H2O2 adsorbed on α-cristobalite SiO2(101) with 4.9 F per nm², coverage 0.61 per nm², intact; r2SCAN+rVV10; closest nonbonded contact between adsorbate O and surface Si 3.03 Å; largest change in oxygen-oxygen bond length on adsorption -0.003 Å; largest change in O-H bond length on adsorption 0.003 Å